DFT results

Crystal	Space group	measured	Theory	G-modulus [GPa]	Young modulus [GPa]	ν	Calculated density [g/cm3]	Bulk modulus of elasticity [GPa]	Universal anisotropy
Ga3AgCa	I4mm, no. 107	-	r2SCAN	26.0	68.8	0.32	5.95	63.1	0.66
ponomarevite (Cu4K4OCl10)	-	density = 2.72 g/cm³ (ponomarevite, calculated from X-ray cell)	r2SCAN	6.9	18.2	0.32	2.74	16.6	0.55